Computed values

orthorhombic DyCoGe (Pnma) was studied in r²SCAN (remark: 4f moments left out), where its net moment equals 0.00 μB per atom.